formula, space group, method, largest atomic spin magnetic moment [μB]
Li2Mn3Te4, Cm, SCAN, 4.405